DFT results

r2SCAN+D4 predicts that Sb4Se3 (space group #166) has a bulk modulus of 33 GPa.
r2SCAN meta-GGA predicts that a (100)-oriented TlGa3N4 surface (space group #121) has a surface formation energy of 1.76 J/m^2.
r2SCAN meta-GGA gives Ca3InP3 (space group #62) a shear modulus of 33 GPa and an elastic modulus (E) of 82 GPa.
DFT-LDA gives LiSi2N3 (space group #36) an E_f of -1.46 eV per atom.
a fit to the RPA's screening (on r2SCAN's bands) predicts that BiSnI5 (space group #12) has an inverse screening length of 1.11 Å⁻¹.
r2SCAN+U gives Tl2CoTeO7 (space group #74) a highest magnetic moment on any atom of 2.63 Bohr magnetons, a saturation magnetization of 0.00 T, an absolute spin polarisation at the Fermi level of 0.00 % and a FM stabilisation energy against the most favourable competing order of -7 meV per magnetic atom.
r2SCAN meta-GGA predicts that Ta2CCl (space group #166) has a bulk modulus of 74 GPa.
r2SCAN meta-GGA gives Co2RhPt (space group #10) a density of 13.35 g/cm³, a decomposition energy (negative if stable) of 26 meV/atom, a cohesive energy of the solid of 5.19 eV per atom and a Fermi-level density of states of 0.66 per eV per atom.
r2SCAN+D4 predicts that the (0001) surface of SbTe2 (space group R-3m) has a work function φ of 5.14 eV.
r2SCAN meta-GGA gives the (10-10) surface of Pd2Sn3 (space group P63/mmc) a work function φ of 4.49 eV.
r2SCAN meta-GGA predicts that a (100)-oriented MoGeSi surface (space group #62) has a work function φ of 4.90 eV.
r2SCAN meta-GGA gives a (110)-oriented ordered Ga0.875Al0.125Sb surface (space group #216) a non-dissociative CH4 adsorption energy with the r2SCAN functional of -0.08 eV.
r2SCAN meta-GGA predicts that Pd4SnSb3 (space group #44) has an E_f of -0.45 eV per atom.
r2SCAN meta-GGA predicts that a neutral Se monovacancy (VSe) in Li8Sr2Al2Sb2Se5 (space group #166) has a change in net spin moment caused by a single vacancy of 0.00 Bohr magnetons.
r2SCAN meta-GGA predicts that Tc36C17O (space group #187) (spin polarisation off) has an E_f of -0.11 eV per atom.
HSE06 hybrid DFT gives Ba2PbHfO6 (space group #225) a theoretical energy gap of 3.88 eV.
r2SCAN meta-GGA predicts that Zn8Sc6Ti6N9 (space group #147) has a highest magnetic moment on any atom of 0.44 Bohr magnetons, a saturation magnetization of 0.06 T, an absolute spin polarisation at the Fermi level of 28 % and a FM stabilisation energy against the most favourable competing order of 8 meV per magnetic atom.
r2SCAN meta-GGA gives UZr2C3 (space group Immm) a density of 9.13 g/cm³, a decomposition energy (negative if stable) of 10 meV/atom, a cohesive energy of the solid of 7.38 eV per atom and a Fermi-level density of states of 0.54 per eV per atom.
r2SCAN+rVV10 predicts that CsSe4S5 (space group #2) has an average volume per atom of 28.9 Å³ per atom.
r2SCAN+rVV10 gives the (10-12) surface of HgAs2O6 (space group P-31m) a VBM depth below vacuum of 7.62 eV.
r2SCAN meta-GGA predicts that MgCrN2 (space group #166) has a magnetization M of 0.50 Bohr magnetons per atom.
r2SCAN+rVV10 gives PdCO3 (space group P-3m1) an E_f of -0.93 eV per atom.
r2SCAN meta-GGA predicts that NdOBr (space group #129) has a shear modulus of 23 GPa and an elastic modulus (E) of 56 GPa.
r2SCAN meta-GGA predicts that MgVPt6 (space group #225) has a bulk modulus of 235 GPa.
r2SCAN meta-GGA predicts that eta-Ti3Cr3O has an average volume per atom of 12.4 Å³ per atom.
r2SCAN meta-GGA gives a neutral N vacancy in TmHfN2 (space group P63/mmc) (N-rich) a formation energy of 4.05 eV.
r2SCAN meta-GGA predicts that AlGeAsO6 (space group Pmn21) has a shear modulus of 131 GPa and an elastic modulus (E) of 324 GPa.
r2SCAN+U+rVV10 gives PdV2O6 (space group #15) an E_f of -1.87 eV per atom.
r2SCAN+rVV10 gives RhCuAl2 (space group Cmme) a bulk modulus of 178 GPa.
r2SCAN meta-GGA predicts that K7La5H2O10 (space group #164) has an E_f of -2.43 eV per atom.
r2SCAN+rVV10 predicts that Ni2As2O7 (space group P-3) has a highest magnetic moment on any atom of 1.62 Bohr magnetons, a saturation magnetization of 0.00 T and a FM stabilisation energy against the most favourable competing order of -9 meV per magnetic atom.
r2SCAN+rVV10 predicts that Pt3Bi4Te2 (space group #157) has a shear modulus of 20 GPa and an elastic modulus (E) of 54 GPa.